- amorphous In2O3, O atom (bonded to 3 In; 3.97 Å from the defect) at interstitial H (charge -1; as H on metal; nearest metals In at 1.9 Å, In at 1.9 Å, In at 2.6 Å, In at 2.6 Å and In at 3.8 Å): DFT-r2SCAN (remark: not checked against measurements; a learned potential made the glass; usually not the lowest form at this charge; without the cell's charged background, about 0.2 eV higher per unit of positive charge; with the core hole its sign may differ) initial-state O 1s binding-energy shift (relative to its element's mean in the defect-free film) 0.14 eV, initial-state O 1s binding-energy shift (relative to the same atom without the defect) 0.00 eV
- a-In–Ga–Zn–O with cation ratio In:Ga:Zn = 4:2:3, O atom (bonded to 1 In and 3 Zn; 2.67 Å from the defect) at an O vacancy holding one H (charge -1; as H on metal; the missing O was bonded to 3 In; nearest metals In at 1.4 Å, In at 2.1 Å, In at 2.3 Å, Zn at 2.9 Å and Zn at 3.3 Å): DFT-r2SCAN (remark: not checked against measurements; a learned potential made the glass; it may ionize in a larger cell; metals trap two of the electrons, and in HSE06 such forms are almost never as stable as charge +1; without the cell's charged background, about 0.2 eV higher per unit of positive charge; with the core hole its sign may differ) initial-state O 1s binding-energy shift (relative to its element's mean in the defect-free film) 0.35 eV, initial-state O 1s binding-energy shift (relative to the same atom without the defect) -0.18 eV
- amorphous InGaZnO4 (cooled at 3 K/ps), O atom (bonded to 1 In, 1 Ga and 1 Zn; 3.51 Å from the defect) at interstitial H (charge -1; as H on metal; nearest metals Zn at 1.6 Å, Zn at 1.8 Å, Ga at 3.0 Å, Zn at 3.4 Å and Zn at 3.4 Å): DFT-r2SCAN (remark: not checked against measurements; a learned potential made the glass; usually not the lowest form at this charge; includes a lasting rearrangement of the glass; without the cell's charged background, about 0.2 eV higher per unit of positive charge; with the core hole its sign may differ) initial-state O 1s binding-energy shift (relative to its element's mean in the defect-free film) 0.10 eV, initial-state O 1s binding-energy shift (relative to the same atom without the defect) 0.10 eV
- non-crystalline Ga-Zn oxide of metal composition Ga:Zn = 5:1, O atom (bonded to 2 Ga; 3.90 Å from the defect) at an O vacancy holding two H (charge 0; as two H on metals; the missing O was bonded to 2 Ga and 2 Zn; nearest metals Zn at 1.8 Å, Ga at 2.0 Å, Ga at 2.1 Å, Zn at 2.3 Å and Ga at 3.3 Å): DFT-r2SCAN (remark: not checked against measurements; a learned potential made the glass; with the core hole its sign may differ) initial-state O 1s binding-energy shift (relative to its element's mean in the defect-free film) -1.04 eV, initial-state O 1s binding-energy shift (relative to the same atom without the defect) 0.04 eV
- non-crystalline In-Zn oxide of metal composition In:Zn = 1:3, O atom (bonded to 1 In and 3 Zn; 3.52 Å from the defect) at an O vacancy holding one H (charge -1; as H on metal; the missing O was bonded to 1 In and 3 Zn; nearest metals Zn at 1.5 Å, Zn at 2.0 Å, Zn at 2.1 Å, In at 2.1 Å and In at 3.5 Å): DFT-r2SCAN (remark: not checked against measurements; a learned potential made the glass; it may ionize in a larger cell; metals trap two of the electrons, and in HSE06 such forms are almost never as stable as charge +1; without the cell's charged background, about 0.2 eV higher per unit of positive charge; with the core hole its sign may differ) initial-state O 1s binding-energy shift (relative to its element's mean in the defect-free film) -0.14 eV, initial-state O 1s binding-energy shift (relative to the same atom without the defect) -0.05 eV
- non-crystalline In-Zn oxide of metal composition In:Zn = 1:1, O atom (bonded to 3 In and 1 Zn; 3.63 Å from the defect) at interstitial H (charge +1; as a hydroxyl; nearest metals Zn at 2.3 Å, Zn at 2.5 Å, In at 2.7 Å, Zn at 2.7 Å and In at 2.9 Å): DFT-r2SCAN (remark: not checked against measurements; a learned potential made the glass; includes a lasting rearrangement of the glass; without the cell's charged background, about 0.2 eV higher per unit of positive charge; with the core hole its sign may differ) initial-state O 1s binding-energy shift (relative to its element's mean in the defect-free film) 0.17 eV, initial-state O 1s binding-energy shift (relative to the same atom without the defect) -0.07 eV
- a-In–Ga–Zn–O with cation ratio In:Ga:Zn = 5:1:6, O atom (bonded to 3 In and 1 Zn; 3.32 Å from the defect) at an O vacancy holding one H (charge +1; as H on metal; the missing O was bonded to 2 In and 2 Zn; nearest metals Zn at 2.0 Å, In at 2.3 Å, Zn at 2.4 Å, In at 2.5 Å and Zn at 2.9 Å): DFT-r2SCAN (remark: not checked against measurements; a learned potential made the glass; without the cell's charged background, about 0.2 eV higher per unit of positive charge; with the core hole its sign may differ) initial-state O 1s binding-energy shift (relative to its element's mean in the defect-free film) -0.12 eV, initial-state O 1s binding-energy shift (relative to the same atom without the defect) 0.07 eV
- non-crystalline In-Ga oxide of metal composition In:Ga = 1:2, O atom (bonded to 3 Ga; 3.45 Å from the defect) at interstitial H (charge +1; as a hydroxyl; nearest metals Ga at 2.4 Å, Ga at 2.5 Å, In at 2.6 Å, In at 2.9 Å and In at 3.1 Å): DFT-r2SCAN (remark: not checked against measurements; a learned potential made the glass; without the cell's charged background, about 0.2 eV higher per unit of positive charge; with the core hole its sign may differ) initial-state O 1s binding-energy shift (relative to its element's mean in the defect-free film) 0.79 eV, initial-state O 1s binding-energy shift (relative to the same atom without the defect) 0.18 eV
- amorphous Ga₂O₃, O atom (bonded to 3 Ga; 3.08 Å from the defect) at interstitial H (charge +1; as a hydroxyl; nearest metals Ga at 2.4 Å, Ga at 2.4 Å, Ga at 2.7 Å, Ga at 2.7 Å and Ga at 2.7 Å): DFT-r2SCAN (remark: not checked against measurements; a learned potential made the glass; without the cell's charged background, about 0.2 eV higher per unit of positive charge; with the core hole its sign may differ) initial-state O 1s binding-energy shift (relative to its element's mean in the defect-free film) 0.07 eV, initial-state O 1s binding-energy shift (relative to the same atom without the defect) 0.54 eV
- a-In–Ga–Zn–O with cation ratio In:Ga:Zn = 3:2:1, O atom (bonded to 3 In; 3.45 Å from the defect) at interstitial H (charge -1; as H on metal; nearest metals In at 1.7 Å, In at 2.0 Å, Ga at 2.6 Å, Ga at 2.7 Å and Ga at 3.5 Å): DFT-r2SCAN (remark: not checked against measurements; a learned potential made the glass; usually not the lowest form at this charge; without the cell's charged background, about 0.2 eV higher per unit of positive charge; with the core hole its sign may differ) initial-state O 1s binding-energy shift (relative to its element's mean in the defect-free film) -0.36 eV, initial-state O 1s binding-energy shift (relative to the same atom without the defect) 0.24 eV
- a-In–Ga–Zn–O with cation ratio In:Ga:Zn = 1:3:6, O atom (bonded to 1 In, 1 Ga and 2 Zn; 3.20 Å from the defect) at an O vacancy holding one H (charge -1; as H on metal; the missing O was bonded to 1 In, 1 Ga and 1 Zn; nearest metals Ga at 2.1 Å, Zn at 2.3 Å, Zn at 3.1 Å, In at 3.4 Å and Zn at 3.5 Å): DFT-r2SCAN (remark: not checked against measurements; a learned potential made the glass; it may ionize in a larger cell; metals trap two of the electrons, and in HSE06 such forms are almost never as stable as charge +1; without the cell's charged background, about 0.2 eV higher per unit of positive charge; with the core hole its sign may differ) initial-state O 1s binding-energy shift (relative to its element's mean in the defect-free film) 0.18 eV, initial-state O 1s binding-energy shift (relative to the same atom without the defect) 0.17 eV
- a-In–Ga–Zn–O with cation ratio In:Ga:Zn = 4:1:1, O atom (of a hydroxyl; neighbours In at 2.24 Å (which has 6 O), In at 2.25 Å (6 O), In at 2.46 Å (5 O); H at 0.972 Å; 0.97 Å from the defect) at an O vacancy holding two H (charge +2; as one H on metal and a hydroxyl; the missing O was bonded to 4 In; nearest metals In at 2.1 Å, In at 2.2 Å, In at 2.3 Å, In at 2.7 Å and In at 3.6 Å): DFT-r2SCAN (remark: not checked against measurements; a learned potential made the glass; includes a lasting rearrangement of the glass; without the cell's charged background, about 0.2 eV higher per unit of positive charge; with the core hole its sign may differ) initial-state O 1s binding-energy shift (relative to its element's mean in the defect-free film) 1.14 eV, initial-state O 1s binding-energy shift (relative to the same atom without the defect) 1.58 eV